## ordered Hg₀.₂₅Zn₀.₇₅O [Pmn2₁], fluorine-on-oxygen substitution (site 2 of 3), substituted fraction x = 1/16
SevenNet-l3i5 (machine-learned potential) results
substitution energy: -1.16 eV